Calculated properties

| Crystal | Space group | Case | Theory | Remark | Result |
|---|---|---|---|---|---|
| B9 Cs4 S9(100) slab | P-1, triclinic | top layer Cs3S, then S, from the bulk band edges | DFT-r2SCAN | - | E_vac − E_VBM 4.61 eV |
| Cu2HgGeSe3S | Cm | (11-1) surface, ending in S over Cu | DFT-r2SCAN | - | work function Φ 6.01 eV |
| Ho2 O14 S2 Te2 Zn1(001) slab | P-1, triclinic | top layer a half layer of Zn, then O, from the bulk band edges | DFT-HSE06 | 4f levels left out | E_vac − E_VBM 7.37 eV |
| GaxIn1−xSb (x = 0.756) | F-43m, cubic | random solid solution | r2SCAN+rVV10 | - | average volume per atom 29.9 Å3/atom |
| BaMo4O8(PO4)2 | I-42m | Cl on O's site, site 8i at 0.14 0.14 0.22 | r2SCAN with HSE06 band edges | further charges may be stable | donor level (+1/0) above E_v 1.19 eV; donor level (+1/0) below E_c 2.02 eV; acceptor level (0/-1) above E_v 2.17 eV; acceptor level (0/-1) below E_c 1.05 eV |
| N1 Ni1 O1 Sc1(001) slab | P4/mmm, tetragonal | top layer NiO, then ScN, from the bulk band edges | DFT-r2SCAN | - | E_vac − E_VBM 4.17 eV |
| Ba2 S4 Ti1(010) slab | Pnma, orthorhombic | top layer S, then Ba2TiS2 | r2SCAN+rVV10 | - | specific surface energy 0.50 J m⁻² |
| Cd1 Na2 Sb2 Yb1(010) slab | Pmc2_1, orthorhombic | top layer Na, then Na | r2SCAN+rVV10 | - | work function Φ 2.67 eV |
| As1 B1 Ba3 O3 | P6_3/mmc, hexagonal | potassium dopant on a barium site (K_Ba), Wyckoff 4f, x = 1/3, y = 2/3, z = 0.6 | DD-RSH-CAM | further charges may be stable | acceptor level (0/-1) above E_v 0.36 eV; acceptor level (0/-1) below E_c 2.51 eV |
| antiperovskite Mn3PtN(110) slab | - | top layer a half layer of Mn, then MnPtN | DFT-r2SCAN | - | scalar surface stress ½ Tr f (positive if tensile) 1.0 N/m |
| Ir1 Mg1 Rh1 V1(001) slab | P4mm, tetragonal | top layer a half layer of Mg, then Rh | DFT-r2SCAN | - | work function Φ 3.23 eV |
| zinc-blende GaAs | F-43m | As on Ga's site next to N on As's site | DFT-HSE06 | at or just beyond a band edge in HSE06 | donor level (+1/0) above E_v -0.09 eV; donor level (+1/0) below E_c 1.44 eV |
| B20 PtAl(111) slab | - | top layer Al, then 3 Pt | DFT-r2SCAN | - | work function Φ 4.73 eV |
| Ge4 S3 Se1 | P-1, triclinic | gallium dopant on a germanium site (Ga_Ge), 2i, frac. coords. 0.38 0.25 0.88, growth conditions minimizing the defect's E_form | r2SCAN+rVV10 with HSE06 band edges | - | charge-state 0 formation energy (E_F at the VB maximum) 1.12 eV; charge-state -1 formation energy (E_F at the VB maximum) 1.67 eV |
| C14 NbMn2 | - | dilute solid solution of tantalum | DFT-r2SCAN | it replaces Nb; with a chemical potential of -0.17 eV for the replaced atom | solution energy referenced to the solute's elemental chemical potential -0.27 eV |
| Co1 Hf4 P1(101) slab | P4/mcc, tetragonal | top layer 2 Hf, then CoP | DFT-r2SCAN | - | work function Φ 3.66 eV |
| CaMo0.5Fe0.5O3 | Pnma | random alloy | r2SCAN+U | - | mean separation between nearest-neighbor molybdenum and oxygen atoms 1.97 Å; mean separation between nearest-neighbor iron and oxygen atoms 2.03 Å |
| Ge1 O5 Pb3 | P2_1, monoclinic | oxygen-site vacancy (V_O), site at 0.12 0.69 0.89, multiplicity 2, Wyckoff letter a | r2SCAN with HSE06 band edges | - | number of unpaired electrons per defect of charge +2 0.00; number of unpaired electrons per defect of charge +1 1; number of unpaired electrons per defect of charge 0 0.00; number of unpaired electrons per defect of charge -1 1; number of unpaired electrons per defect of charge -2 0.00 |
| Gd2Ti1.5Sn0.5O7 | Fd-3m, cubic | random solid solution | DFT-HSE06 | - | theoretical bandgap 4.72 eV |
| melilite-type Y2Be2GeO7(201) slab | - | top layer a half layer of O, then a half layer of O and O | DFT-r2SCAN | - | position of filled surface states above the valence band edge 0.60 eV; lowest empty surface level below the bottom of the conduction band 0.57 eV; scalar surface stress ½ Tr f (positive if tensile) 1.8 N/m |
| La1 Ni2 P2 | I4/mmm, tetragonal | neutral nickel-site vacancy (V_Ni), μ_Ni at the Ni-rich limit | DFT-r2SCAN | - | formation energy E_f 1.08 eV |
| trirutile Ta2VO6(110) slab | - | top layer 2 O, then O, from the bulk band edges | r2SCAN+U | - | E_vac − E_VBM 5.28 eV |
| CuAuIn2S4 | Fmm2 | Mg on Cu's site | DFT-HSE06 | - | donor level (+1/0) above E_v 1.73 eV; donor level (+1/0) below E_c 0.02 eV |
| Co2Si | Pnma | dilute Sb solute | DFT-r2SCAN | it replaces Si; with a chemical potential of -0.96 eV for the replaced atom | solution energy referenced to the solute's elemental chemical potential 1.40 eV |
| Al3 Si2 Y2(11-2) slab | C2/m, monoclinic | top layer Si, then Y2Al3 | DFT-r2SCAN | - | work function Φ 3.81 eV |
| cuprite dicopper oxide | - | nitrogen–sodium complex (N_O–Na_Cu) | DFT-r2SCAN | - | acceptor level (0/-1) above E_v 0.58 eV |
| Mg2 Mn1 Te3(010) slab | Cc, monoclinic | top layer Mg2Te2, then MgMnTe2 and, on the other side, top layer MgMnTe2, then MgMnTe2 | r2SCAN+rVV10 | - | mean surface energy γ 0.48 J m⁻²; average isotropic surface stress (positive = tensile) 0.2 N/m |
| Ba6 Ni5 O15 | R32, rhombohedral | - | r2SCAN+U | - | total magnetic moment per atom 0.08 Bohr magnetons per atom |
| Al3 Ho1(110) slab | Pm-3m, cubic | top layer 2 Al, then HoAl | DFT-r2SCAN | - | work function Φ 4.07 eV |
| Al4 Se7 Sn1 | Pc, monoclinic | antisite selenium on the aluminum sublattice (Se_Al) | DFT-HSE06 | - | triple donor level (+3/+2) above E_v 0.25 eV; triple donor level (+3/+2) below E_c 2.96 eV; double donor level (+2/+1) above E_v 0.36 eV; double donor level (+2/+1) below E_c 2.85 eV; donor level (+1/0) above E_v 0.91 eV; donor level (+1/0) below E_c 2.30 eV |
| Al1 Sr2 Te5 Y1 | Cmc2_1, orthorhombic | antisite strontium on the yttrium sublattice (Sr_Y) | r2SCAN+rVV10 with HSE06 band edges | further charges may be stable | number of unpaired electrons per defect of charge 0 1; number of unpaired electrons per defect of charge -1 0.00 |
| Cu1 Se2 Y1 | P2/m, monoclinic | magnesium dopant on a copper site (Mg_Cu), at the allowed chemical potentials that minimize its formation energy | r2SCAN with HSE06 band edges | further charges may be stable | charge-state +1 formation energy (E_F at the VB maximum) 0.14 eV; charge-state 0 formation energy (E_F at the VB maximum) 1.73 eV |